First-principles data

Compound; System; Theory; Remark; Effective formation energy at 300 °C relative to the stoichiometric bulk crystal [eV]
Si adatom on the Si-terminated (001) surface of C11b WSi2; without reconstruction, thermodynamically most stable termination; RPBE; "not checked against measurements; this ideal face wouldn't be stable in equilibrium; may not be converged with the cell's size"; -1.06